Crystal  Symmetry  System  Method  Remark  ¹⁷⁷Hf Fermi contact hyperfine interaction [MHz]  ¹⁷⁷Hf anisotropic hyperfine parameter b (A∥ = a + 2b) [MHz]
monoclinic HfO2  -  complex formed by a Ti-on-Hf substitution and a Li interstitial (Ti_Hf–Li_i), charge -1, spin 1, about C1 symmetry, nucleus: Hf with 7 O at 2.06 to 2.25 Å, 3.53 Å from the atom with the most spin  DD-PBE0 on HSE06 geometries  hardly checked against measurements for such a metal; the isotropic part lacks core polarization  3.94  -0.10
HfZrO4  Pc  complex formed by a W-on-Hf substitution and an Y-on-Zr substitution (W_Hf–Y_Zr), polar orthorhombic phase, Hf and Zr in alternate (001) planes, charge -1, spin 1, about C1 symmetry, nucleus: Hf with 7 O at 2.05 to 2.24 Å, 3.52 Å from the atom with the most spin  hybrid DFT (HSE06)  hardly checked against measurements for such a metal; the isotropic part lacks core polarization  5.49  0.31
HfSiO4  I41/amd  F on O's site next to Y on Hf's site, charge -1, spin 1/2, about Cs symmetry, nucleus: Hf with 7 O at 2.10 to 2.23 Å and 1 F at 2.34 Å, 3.3 Å from the atom with the most spin  hybrid DFT (HSE06)  this charge is never the stable one; the isotropic part lacks core polarization  14.2  1.20